compound	functional	remark	H(TS) − H(separated reactants) at 298 K on the singlet (S = 0) surface [kJ mol⁻¹]
NbCl$_{5}$ + HN(CH$_{3}$)$_{2}$ → Nb(N(CH$_{3}$)$_{2}$)Cl$_{4}$ + HCl (protonolysis, gas phase)	PBE0-D3(BJ)//ωB97X-D3(BJ)	the same calculation in ωB97M-V missed its lab check on activation energies	28.5